First-principles data

AM05 predicts that Ta2HfC3 in I4/mmm (on the lattice of Ta2NbC3) has a density of states within about 0.2 eV of the Fermi energy of 0.273 states/eV per atom.
DFT-PBE gives Li₃Al₂ in R3̄m (+3.6% biaxial strain in the (11-20) plane) a density of states within about 0.2 eV of the Fermi energy of 0.202 states/eV per atom, a strain-induced change in total energy of 11.73 meV per atom and an average in-plane stress (tensile positive) of 3.134 GPa.
DFT-PBE gives WCoNi2 in F-43m a density of states within about 0.2 eV of the Fermi energy of 1.131 states/eV per atom and an avg. Fermi velocity v_F of 2.007 10⁵ m/s.
DFT-PBEsol predicts that Sc₃CoC₄ in Immm (+3% biaxial strain in the (001) plane) has a density of states within about 0.2 eV of the Fermi energy of 0.432 states/eV per atom, a strain-induced change in total energy of 23.72 meV per atom and an average in-plane stress (tensile positive) of 11.20 GPa.
TPSS gives Na₂Mg₅Sn₃ in I4/mmm (+2.25% biaxial strain in the (001) plane) a density of states within about 0.2 eV of the Fermi energy of 0.301 states/eV per atom.
DFT-PBE gives HfTa₂NbC₄ in Cmmm a density of states within about 0.2 eV of the Fermi energy of 0.316 states/eV per atom.
revTPSS gives Au2AgSn2 in I41/amd a density of states within about 0.2 eV of the Fermi energy of 0.341 states/eV per atom.
DFT-PBEsol gives a two-dimensional crystal of TiReS₄ a density of states within about 0.2 eV of the Fermi energy of 0.318 states/eV per atom.
DFT-r2SCAN gives PtNi₃Al₄ in P4/mmm (+1.8% shear strain between [001] and [110]) a density of states within about 0.2 eV of the Fermi energy of 0.395 states/eV per atom, a strain-induced change in total energy of 1.342 meV per atom and a shear component of the stress tensor of 2.011 GPa.
AM05 predicts that Cu4S2TeSe in P-6m2 has a density of states within about 0.2 eV of the Fermi energy of 0.687 states/eV per atom.
DFT (LDA) gives SnMoSe4 in P3m1 (remark: doubtful) a density of states within about 0.2 eV of the Fermi energy of 0.299 states/eV per atom.
DFT-PBEsol gives SbVO₄ in I4̄m2 (on the lattice of SbTaO4) (remark: doubtful) a density of states within about 0.2 eV of the Fermi energy of 0.130 states/eV per atom.
DFT-r2SCAN gives Ta₄BC in I422 a density of states within about 0.2 eV of the Fermi energy of 0.443 states/eV per atom.
DFT (LDA) gives PbGe₃ in P3m1 a density of states within about 0.2 eV of the Fermi energy of 0.178 states/eV per atom and an avg. Fermi velocity v_F of 4.662 10⁵ m/s.
DFT-PBE predicts that ψ-Au₃In₂ has a density of states within about 0.2 eV of the Fermi energy of 0.266 states/eV per atom.
DFT-PBEsol gives MoCo₃Ge₄ in R3 a density of states within about 0.2 eV of the Fermi energy of 0.832 states/eV per atom, a spin polarisation in the vicinity of the Fermi level of -9.12 % and a largest local magnetic moment (spin contribution) of 0.149 μ_B.